We ran r2SCAN on a (100) slab of YAsP₄ in P2₁/m, #11 (terminated by Y over As) and found that its E_surf is 0.79 J/m^2.

When a (010) slab of Ge₂SiS₄ in P2₁/c, #14 (terminated by S over 2 S) is calculated with r2SCAN+rVV10, the E_surf is 0.18 J/m^2.

We ran r2SCAN on the (001) surface of Ga2TiO5 in Cmcm (ending in Ga over O) and found that its E_surf is 1.09 J/m^2.

We ran r2SCAN on a (100) slab of SrS₃ in P4̄2₁m, #113 (terminated by S over SrS) and found that its E_surf is 0.43 J/m^2.

We ran r2SCAN+rVV10 on the (100) surface of C17H9Cl2NO3Pb in P-1 (ending in H over Cl) and found that its E_surf is 0.17 J/m^2.

We ran r2SCAN on a (112̄0) slab of Cs₃(B₁₂H₁₂)Br in R3̄m, #166 (terminated by a half layer of Cs over 2 H) and found that its E_surf is 0.18 J/m^2.

When a (111̄) slab of Ag₂P₂O₇ in C2/m, #12 (terminated by O over O) is calculated with r2SCAN, the E_surf is 0.48 J/m^2.

We ran r2SCAN on a (111) slab of BaSr₅O₆ in C2/m, #12 (terminated by Sr₂O₂ over BaSrO₂) and found that its E_surf is 0.90 J/m^2.

When a (101̄) slab of La₆Ir₃Au₂ in C2/m, #12 (terminated by La over 2 La) is calculated with r2SCAN, the E_surf is 0.71 J/m^2.

When a (101̄0) slab of ErCuGe in P6₃mc, #186 (terminated by CuGe over 2 Er) is calculated with r2SCAN, the E_surf is 1.87 J/m^2.

We ran r2SCAN on a (104) slab of Sc₄Mg₃Hf in P4/mmm, #123 (terminated by Sc₄Mg₃Hf over Sc₄Mg₃Hf) and found that its E_surf is 1.27 J/m^2.

We ran r2SCAN on a (101̄0) slab of hexagonal SrAl₂O₄ in P6₃, #173 (terminated by 2 O over O) and found that its E_surf is 1.56 J/m^2.

When a (001) slab of Y₂CoF₈ in C2/m, #12 (terminated by a half layer of Co over F) is calculated with r2SCAN+U, the E_surf is 0.64 J/m^2.

When a (110) slab of Sr₃Al₂P₄ in C2/c, #15 (terminated by AlP over Sr) is calculated with r2SCAN, the E_surf is 0.81 J/m^2.

When a (011̄) slab of IrP₃O₉ in P1̄, #2 (terminated by O over P) is calculated with r2SCAN, the E_surf is 1.06 J/m^2.

We ran r2SCAN on a (001) slab of Pt₃Ga in I4/mcm, #140 (terminated by a half layer of Pt over PtGa) and found that its E_surf is 2.11 J/m^2.